Relaxed structures from a DFT study of Bi on Si's site at the 90° Shockley partial in Si (Fd-3m)

They can include metastable forms and reference structures, such as a clean host or a free molecule. Learned potentials proposed many of the starting structures, and made any amorphous part.

The defect in the dipole's cell (BiSi575, charge +1), relaxed in r2SCAN:
576
Lattice="18.8433 -18.9121 -0.0004 21.0148 18.9121 -0.0003 0 0 15.3992" pbc="T T T"
Si 23.083 -12.992 0.045
Si 18.673 -12.201 0.042
Si 25.255 -12.161 0.036
Si 11.93 -9.842 0.034
Si 14.17 -9.044 0.001
Si 9.705 -5.781 0.048
Si 30.722 5.807 0.045
Si 28.494 9.869 0.032
Si 15.176 12.16 0.032
Si 21.754 12.215 0.041
Si 17.345 13 0.043
Si 21.007 -16.15 0.106
Si 16.558 -15.346 0.095
Si 16.457 -12.986 0.05
Si 7.474 -6.646 0.053
Si 9.694 -3.366 0.069
Si 31.812 -2.93 0.11
Si 5.066 -2.744 0.112
Si 35.362 2.76 0.108
Si 8.646 2.897 0.129
Si 30.737 3.39 0.064
Si 4.34 3.568 0.104
Si 32.953 6.671 0.052
Si 23.968 13.004 0.05
Si 17.248 15.352 0.099
Si 23.87 15.363 0.096
Si 19.422 16.163 0.104
Si 37.945 -0.393 0.197
Si 2.481 0.406 0.198
Si 4.738 -0.389 0.265
Si 35.686 0.403 0.26
Si 31.44 -0.639 0.466
Si 9.088 0.62 0.535
Si 29.175 -0.754 1.173
Si 11.357 0.628 1.423
Si 15.738 -0.396 1.688
Si 22.37 -0.386 1.737
Si 17.998 0.396 1.75
Si 24.622 0.42 1.66
Si 26.371 -5.931 1.839
Si 26.428 -3.589 1.789
Si 13.146 -3.47 1.823
Si 19.889 -3.544 1.822
Si 28.664 -2.96 1.762
Si 15.446 -2.74 1.817
Si 22.124 -2.74 1.808
Si 18.282 2.744 1.812
Si 24.97 2.763 1.827
Si 11.775 2.909 1.783
Si 27.267 3.539 1.803
Si 13.99 3.593 1.8
Si 20.517 3.553 1.824
Si 14.054 5.931 1.84
Si 15.294 -9.835 1.93
Si 21.946 -9.845 1.917
Si 28.521 -9.801 1.863
Si 17.526 -9.055 1.917
Si 24.143 -9.041 1.905
Si 30.744 -6.797 1.856
Si 17.555 -6.692 1.874
Si 24.162 -6.697 1.862
Si 19.787 -5.904 1.864
Si 13.085 -5.849 1.879
Si 20.629 5.912 1.865
Si 27.332 5.911 1.866
Si 16.26 6.7 1.863
Si 22.861 6.708 1.874
Si 9.686 6.795 1.859
Si 16.284 9.043 1.905
Si 22.897 9.07 1.917
Si 11.906 9.799 1.863
Si 18.478 9.854 1.916
Si 25.128 9.857 1.93
Si 17.696 -16.14 2.028
Si 19.893 -15.347 2.022
Si 13.094 -13.009 1.983
Si 19.786 -12.992 1.973
Si 15.321 -12.206 1.969
Si 21.984 -12.199 1.964
Si 10.817 -9.014 1.96
Si 10.827 -6.611 1.961
Si 32.924 -5.998 1.966
Si 6.318 -5.88 1.984
Si 32.875 -3.669 2.038
Si 6.244 -3.509 2.023
Si 34.995 -2.761 2.036
Si 8.465 -2.645 2.031
Si 31.963 2.666 2.022
Si 5.437 2.77 2.039
Si 34.187 3.529 2.02
Si 7.566 3.66 2.041
Si 7.507 5.991 1.968
Si 29.601 6.648 1.956
Si 29.612 9.051 1.959
Si 18.444 12.208 1.962
Si 25.105 12.227 1.969
Si 20.64 13.005 1.972
Si 20.535 15.361 2.021
Si 22.731 16.155 2.029
Si 1.411 -0.397 2.116
Si 39.018 0.412 2.114
Si 34.618 -0.415 2.211
Si 5.804 0.424 2.213
Si 8.084 -0.309 2.394
Si 32.329 0.322 2.38
Si 12.371 -0.303 3.418
Bi 28.017 0.331 3.359
Si 25.471 -0.48 3.616
Si 14.664 0.405 3.588
Si 29.666 -3.754 3.737
Si 23.159 -3.567 3.742
Si 16.548 -3.537 3.748
Si 18.809 -2.751 3.745
Si 25.382 -2.816 3.721
Si 12.023 -2.644 3.74
Si 19.07 -0.399 3.682
Si 21.322 0.413 3.684
Si 14.996 2.747 3.717
Si 21.601 2.763 3.746
Si 17.218 3.539 3.741
Si 10.773 3.756 3.734
Si 18.633 -9.846 3.848
Si 25.226 -9.826 3.836
Si 20.847 -9.059 3.837
Si 27.423 -9.052 3.79
Si 14.199 -6.659 3.809
Si 20.868 -6.704 3.794
Si 27.427 -6.731 3.77
Si 29.649 -6.061 3.769
Si 16.453 -5.899 3.795
Si 23.081 -5.915 3.784
Si 28.439 2.929 3.768
Si 23.859 3.561 3.75
Si 17.324 5.894 3.783
Si 23.968 5.923 3.796
Si 10.78 6.061 3.771
Si 12.999 6.734 3.77
Si 19.538 6.701 3.794
Si 26.221 6.693 3.811
Si 13.005 9.053 3.789
Si 19.572 9.059 3.836
Si 15.202 9.827 3.835
Si 21.785 9.855 3.848
Si 16.558 -15.347 3.945
Si 16.456 -12.988 3.901
Si 23.083 -12.991 3.895
Si 18.67 -12.204 3.892
Si 25.256 -12.159 3.886
Si 11.938 -9.827 3.885
Si 14.176 -9.037 3.851
Si 7.475 -6.647 3.904
Si 9.706 -5.781 3.899
Si 9.694 -3.367 3.919
Si 30.79 3.446 3.927
Si 30.738 5.85 3.9
Si 32.969 6.692 3.904
Si 26.253 9.072 3.852
Si 28.494 9.867 3.885
Si 15.175 12.159 3.887
Si 21.754 12.215 3.891
Si 17.345 13 3.894
Si 23.968 13.004 3.9
Si 23.87 15.363 3.946
Si 21.007 -16.15 3.955
Si 31.795 -2.902 3.975
Si 5.067 -2.744 3.961
Si 37.948 -0.392 4.043
Si 2.481 0.406 4.047
Si 35.361 2.761 3.959
Si 8.646 2.897 3.978
Si 4.34 3.569 3.954
Si 17.247 15.353 3.953
Si 19.422 16.163 3.955
Si 4.738 -0.389 4.114
Si 35.691 0.405 4.108
Si 31.377 -0.626 4.394
Si 9.088 0.62 4.384
Si 11.357 0.628 5.273
Si 29.176 -0.692 5.443
Si 15.737 -0.396 5.538
Si 22.365 -0.389 5.619
Si 17.998 0.396 5.602
Si 24.612 0.421 5.596
Si 11.775 2.909 5.633
Si 13.99 3.593 5.65
Si 28.521 -9.801 5.712
Si 30.743 -6.795 5.708
Si 17.555 -6.692 5.726
Si 24.16 -6.7 5.715
Si 19.788 -5.904 5.717
Si 26.368 -5.936 5.693
Si 13.085 -5.849 5.73
Si 26.423 -3.598 5.664
Si 13.146 -3.47 5.674
Si 19.889 -3.545 5.677
Si 28.65 -2.952 5.651
Si 15.446 -2.741 5.667
Si 22.124 -2.743 5.669
Si 18.282 2.744 5.663
Si 24.963 2.767 5.667
Si 27.257 3.54 5.72
Si 20.517 3.554 5.676
Si 14.054 5.931 5.69
Si 20.629 5.912 5.715
Si 27.332 5.912 5.748
Si 16.26 6.7 5.713
Si 22.861 6.708 5.727
Si 9.686 6.796 5.708
Si 11.906 9.801 5.711
Si 13.097 -13.006 5.836
Si 19.786 -12.993 5.823
Si 15.324 -12.203 5.821
Si 21.984 -12.2 5.814
Si 15.295 -9.833 5.782
Si 21.945 -9.847 5.768
Si 17.526 -9.054 5.769
Si 10.817 -9.014 5.812
Si 24.142 -9.043 5.757
Si 10.827 -6.611 5.813
Si 32.922 -5.991 5.815
Si 6.318 -5.88 5.835
Si 7.507 5.991 5.817
Si 29.601 6.649 5.818
Si 16.284 9.043 5.755
Si 22.898 9.07 5.768
Si 29.611 9.051 5.813
Si 18.479 9.853 5.766
Si 25.128 9.858 5.782
Si 18.444 12.207 5.812
Si 25.106 12.227 5.82
Si 20.64 13.005 5.822
Si 17.696 -16.14 5.878
Si 19.893 -15.348 5.872
Si 32.867 -3.66 5.893
Si 6.245 -3.509 5.873
Si 34.992 -2.759 5.887
Si 8.465 -2.645 5.881
Si 31.975 2.673 5.893
Si 5.438 2.77 5.889
Si 34.194 3.534 5.875
Si 7.566 3.661 5.891
Si 20.536 15.361 5.871
Si 22.732 16.156 5.878
Si 1.411 -0.397 5.965
Si 39.017 0.412 5.963
Si 34.641 -0.409 6.063
Si 5.805 0.424 6.062
Si 8.084 -0.309 6.243
Si 32.368 0.333 6.243
Si 12.37 -0.303 7.268
Si 28.039 0.325 7.306
Si 14.663 0.405 7.439
Si 19.061 -0.401 7.538
Si 25.746 -0.403 7.452
Si 21.309 0.413 7.549
Si 27.421 -9.057 7.64
Si 20.881 -6.692 7.646
Si 27.425 -6.739 7.623
Si 29.649 -6.08 7.628
Si 16.45 -5.902 7.646
Si 23.096 -5.891 7.635
Si 29.659 -3.781 7.601
Si 16.545 -3.54 7.599
Si 23.194 -3.535 7.596
Si 18.805 -2.752 7.598
Si 25.416 -2.745 7.577
Si 12.023 -2.644 7.591
Si 14.996 2.747 7.566
Si 28.407 2.668 7.6
Si 21.603 2.763 7.597
Si 17.218 3.538 7.591
Si 23.866 3.557 7.605
Si 10.772 3.757 7.583
Si 17.325 5.893 7.632
Si 23.968 5.921 7.648
Si 10.779 6.061 7.621
Si 12.999 6.735 7.619
Si 19.538 6.7 7.645
Si 13.004 9.055 7.639
Si 23.082 -12.993 7.745
Si 18.674 -12.2 7.742
Si 25.255 -12.162 7.736
Si 11.931 -9.841 7.736
Si 18.638 -9.841 7.699
Si 25.224 -9.829 7.687
Si 14.17 -9.044 7.702
Si 20.853 -9.05 7.688
Si 14.196 -6.664 7.66
Si 9.705 -5.781 7.75
Si 26.217 6.704 7.675
Si 19.572 9.059 7.685
Si 26.252 9.079 7.708
Si 15.201 9.829 7.684
Si 21.786 9.855 7.698
Si 28.494 9.87 7.738
Si 15.174 12.162 7.734
Si 21.755 12.214 7.74
Si 17.345 13 7.743
Si 21.007 -16.15 7.805
Si 16.561 -15.344 7.796
Si 16.459 -12.985 7.752
Si 7.474 -6.645 7.755
Si 9.694 -3.366 7.77
Si 31.777 -2.894 7.823
Si 5.067 -2.744 7.811
Si 35.367 2.761 7.813
Si 8.646 2.898 7.828
Si 30.736 3.393 7.774
Si 4.34 3.568 7.803
Si 30.722 5.809 7.751
Si 32.954 6.673 7.755
Si 23.969 13.004 7.75
Si 17.247 15.353 7.8
Si 23.872 15.363 7.795
Si 19.422 16.163 7.804
Si 37.954 -0.392 7.897
Si 2.483 0.406 7.896
Si 4.739 -0.389 7.963
Si 35.7 0.406 7.964
Si 31.339 -0.611 8.219
Si 9.087 0.62 8.234
Si 29.07 -0.621 9.136
Si 11.356 0.628 9.123
Si 15.734 -0.396 9.391
Si 24.669 0.409 9.397
Si 26.37 -5.929 9.542
Si 26.433 -3.59 9.505
Si 13.145 -3.472 9.524
Si 19.895 -3.542 9.526
Si 28.648 -2.906 9.483
Si 15.444 -2.741 9.518
Si 22.131 -2.736 9.516
Si 22.406 -0.387 9.453
Si 17.993 0.396 9.456
Si 18.283 2.744 9.513
Si 24.972 2.754 9.52
Si 11.775 2.909 9.482
Si 27.272 3.491 9.53
Si 13.99 3.593 9.499
Si 20.518 3.554 9.527
Si 14.054 5.929 9.538
Si 15.295 -9.835 9.631
Si 21.947 -9.844 9.617
Si 28.521 -9.803 9.563
Si 17.526 -9.053 9.618
Si 24.143 -9.04 9.606
Si 30.746 -6.803 9.562
Si 17.557 -6.691 9.575
Si 24.164 -6.696 9.565
Si 13.083 -5.851 9.58
Si 19.79 -5.901 9.566
Si 20.629 5.912 9.566
Si 27.339 5.873 9.582
Si 16.26 6.699 9.561
Si 22.86 6.706 9.578
Si 9.686 6.794 9.558
Si 16.285 9.041 9.602
Si 22.897 9.069 9.619
Si 11.907 9.795 9.565
Si 18.479 9.853 9.615
Si 25.126 9.86 9.636
Si 17.699 -16.139 9.729
Si 19.895 -15.346 9.722
Si 13.094 -13.012 9.685
Si 19.788 -12.991 9.673
Si 15.321 -12.205 9.67
Si 21.985 -12.198 9.664
Si 10.814 -9.019 9.662
Si 10.826 -6.615 9.662
Si 32.921 -5.988 9.662
Si 6.317 -5.879 9.685
Si 32.864 -3.656 9.734
Si 6.244 -3.508 9.723
Si 34.991 -2.761 9.734
Si 8.464 -2.645 9.731
Si 31.965 2.661 9.731
Si 5.437 2.769 9.739
Si 34.185 3.528 9.722
Si 7.566 3.66 9.741
Si 7.507 5.99 9.668
Si 29.597 6.638 9.663
Si 29.61 9.043 9.662
Si 18.446 12.207 9.66
Si 25.105 12.229 9.672
Si 20.641 13.004 9.671
Si 20.539 15.36 9.719
Si 22.734 16.156 9.727
Si 1.416 -0.396 9.815
Si 39.026 0.414 9.812
Si 34.627 -0.413 9.906
Si 5.804 0.423 9.913
Si 8.083 -0.309 10.094
Si 32.346 0.321 10.078
Si 12.367 -0.304 11.118
Si 28.042 0.318 11.108
Si 25.75 -0.397 11.293
Si 14.658 0.406 11.288
Si 29.656 -3.755 11.431
Si 16.547 -3.539 11.448
Si 23.2 -3.531 11.443
Si 18.808 -2.751 11.445
Si 25.423 -2.74 11.419
Si 12.021 -2.645 11.44
Si 19.076 -0.4 11.382
Si 21.332 0.411 11.383
Si 14.995 2.748 11.416
Si 28.402 2.659 11.442
Si 21.607 2.761 11.446
Si 17.218 3.539 11.441
Si 10.772 3.755 11.434
Si 18.639 -9.84 11.548
Si 25.226 -9.827 11.535
Si 27.423 -9.054 11.489
Si 20.853 -9.048 11.537
Si 14.196 -6.665 11.509
Si 20.883 -6.691 11.495
Si 27.427 -6.734 11.469
Si 29.647 -6.061 11.469
Si 16.451 -5.901 11.494
Si 23.098 -5.888 11.484
Si 23.868 3.552 11.45
Si 17.323 5.895 11.483
Si 23.97 5.915 11.496
Si 10.78 6.06 11.471
Si 13.001 6.729 11.469
Si 19.536 6.701 11.494
Si 26.224 6.683 11.51
Si 13.008 9.046 11.487
Si 19.571 9.059 11.536
Si 15.203 9.825 11.531
Si 21.785 9.855 11.548
Si 16.56 -15.344 11.645
Si 16.458 -12.985 11.6
Si 23.083 -12.992 11.595
Si 18.673 -12.2 11.592
Si 25.256 -12.16 11.586
Si 11.93 -9.844 11.585
Si 14.169 -9.045 11.551
Si 7.474 -6.649 11.604
Si 9.704 -5.783 11.599
Si 9.693 -3.368 11.619
Si 30.732 3.386 11.617
Si 30.721 5.803 11.598
Si 32.951 6.67 11.603
Si 26.255 9.065 11.552
Si 28.493 9.865 11.585
Si 15.178 12.157 11.577
Si 21.754 12.215 11.591
Si 17.348 12.998 11.59
Si 23.967 13.008 11.6
Si 17.252 15.35 11.645
Si 23.87 15.366 11.646
Si 21.008 -16.15 11.656
Si 31.782 -2.895 11.67
Si 5.066 -2.744 11.661
Si 37.956 -0.392 11.74
Si 2.481 0.406 11.749
Si 35.364 2.761 11.658
Si 8.646 2.897 11.678
Si 4.34 3.569 11.654
Si 19.425 16.163 11.651
Si 4.738 -0.389 11.815
Si 35.704 0.406 11.799
Si 31.342 -0.614 12.062
Si 9.087 0.62 12.084
Si 29.068 -0.621 12.942
Si 11.356 0.628 12.974
Si 15.734 -0.396 13.235
Si 24.67 0.409 13.241
Si 26.437 -3.589 13.348
Si 28.653 -2.903 13.328
Si 22.407 -0.387 13.301
Si 17.994 0.396 13.295
Si 11.775 2.909 13.333
Si 28.521 -9.802 13.411
Si 30.748 -6.806 13.396
Si 17.558 -6.691 13.424
Si 24.164 -6.695 13.413
Si 13.083 -5.852 13.429
Si 19.791 -5.901 13.414
Si 26.371 -5.928 13.389
Si 13.144 -3.472 13.373
Si 19.895 -3.542 13.373
Si 15.444 -2.741 13.366
Si 22.131 -2.736 13.361
Si 18.283 2.744 13.362
Si 24.973 2.753 13.369
Si 27.273 3.49 13.374
Si 13.99 3.593 13.35
Si 20.519 3.553 13.373
Si 14.054 5.93 13.391
Si 20.629 5.912 13.414
Si 27.339 5.872 13.43
Si 16.259 6.7 13.413
Si 22.861 6.705 13.424
Si 9.686 6.794 13.408
Si 11.908 9.793 13.408
Si 13.095 -13.01 13.533
Si 19.787 -12.992 13.522
Si 15.322 -12.205 13.519
Si 21.984 -12.198 13.514
Si 15.295 -9.835 13.48
Si 21.947 -9.844 13.466
Si 17.527 -9.053 13.467
Si 10.814 -9.02 13.51
Si 24.143 -9.039 13.455
Si 10.826 -6.615 13.511
Si 32.927 -6 13.505
Si 6.317 -5.88 13.533
Si 7.507 5.99 13.517
Si 29.597 6.637 13.509
Si 16.284 9.043 13.453
Si 29.61 9.042 13.51
Si 22.897 9.069 13.467
Si 18.478 9.853 13.466
Si 25.126 9.861 13.476
Si 18.444 12.207 13.511
Si 25.104 12.229 13.517
Si 20.64 13.005 13.521
Si 17.696 -16.14 13.578
Si 19.893 -15.347 13.572
Si 32.879 -3.672 13.568
Si 6.244 -3.508 13.573
Si 35 -2.764 13.578
Si 8.464 -2.645 13.581
Si 31.968 2.666 13.574
Si 5.438 2.769 13.589
Si 34.188 3.53 13.57
Si 7.566 3.66 13.591
Si 20.536 15.361 13.57
Si 22.731 16.156 13.578
Si 1.409 -0.397 13.667
Si 34.647 -0.414 13.742
Si 39.015 0.412 13.664
Si 5.804 0.424 13.763
Si 8.084 -0.309 13.944
Si 32.38 0.329 13.891
Si 28.034 0.333 14.908
Si 12.37 -0.303 14.967
Si 25.744 -0.403 15.141
Si 14.664 0.405 15.138
Si 19.063 -0.4 15.225
Si 21.311 0.413 15.218
Si 27.423 -9.055 15.339
Si 20.882 -6.692 15.343
Si 27.427 -6.735 15.316
Si 29.654 -6.083 15.309
Si 16.45 -5.902 15.343
Si 23.097 -5.89 15.332
Si 29.678 -3.782 15.257
Si 16.545 -3.539 15.296
Si 23.195 -3.534 15.289
Si 18.805 -2.752 15.292
Si 25.418 -2.745 15.26
Si 12.023 -2.644 15.29
Si 14.996 2.747 15.266
Si 28.409 2.667 15.291
Si 21.605 2.762 15.295
Si 17.218 3.539 15.29
Si 23.869 3.554 15.298
Si 10.773 3.756 15.284
Si 17.324 5.895 15.332
Si 23.969 5.919 15.345
Si 10.78 6.061 15.321
Si 12.999 6.735 15.319
Si 19.538 6.701 15.344
Si 26.217 6.703 15.346
Si 13.005 9.054 15.338
Si 18.638 -9.841 15.397
Si 25.225 -9.828 15.384
Si 20.853 -9.05 15.386
Si 14.196 -6.664 15.358
Si 19.572 9.059 15.386
Si 26.252 9.078 15.395
Si 15.201 9.828 15.383
Si 21.785 9.855 15.397
